compound, case, theory, remark, result
a-In–Ga–Zn–O with cation ratio In:Ga:Zn = 1:1:4, "O atom (bonded to 4 Zn at 1.95 to 1.99 Å), pristine, quenched model 1", r2SCAN with semicore states, such values missed their lab check; a learned potential made the glass, quadrupole coupling C_Q of ¹⁷O 2.61 MHz
amorphous InGaZnO4 quenched at 3 K/ps, "O atom (bonded to 1 In and 2 Ga; 3.60 Å from the defect) at an O vacancy holding two H (charge 0; as two H on metals; the missing O was bonded to 1 In, 1 Ga and 1 Zn; nearest metals Zn at 2.1 Å, In at 2.1 Å, Zn at 2.7 Å, Ga at 3.0 Å and Ga at 3.1 Å)", HSE06 on r2SCAN geometries, such values missed their lab check; a learned potential made the glass, quadrupole coupling C_Q of ¹⁷O 5.79 MHz
a-In-Ga-O (cation ratio In:Ga = 1:5), "O atom (bonded to 2 In and 1 Ga; 3.49 Å from the defect) at an O vacancy (charge 0; the missing O was bonded to 2 In and 2 Ga; nearest metals In at 2.0 Å, In at 2.0 Å, Ga at 2.1 Å, Ga at 2.5 Å and Ga at 3.1 Å)", HSE06 on r2SCAN geometries, such values missed their lab check; a learned potential made the glass, quadrupole coupling C_Q of ¹⁷O 5.31 MHz
amorphous In-Ga-Zn oxide (In:Ga:Zn = 2:3:1), "O atom (bonded to 3 In; 3.57 Å from the defect) at an O vacancy (charge 0; the missing O was bonded to 1 In and 2 Ga; nearest metals Ga at 1.5 Å, Ga at 1.5 Å, In at 2.3 Å, Ga at 2.7 Å and Ga at 3.5 Å)", r2SCAN meta-GGA, such values missed their lab check; a learned potential made the glass, quadrupole coupling C_Q of ¹⁷O 3.44 MHz; field-gradient asymmetry η 0.49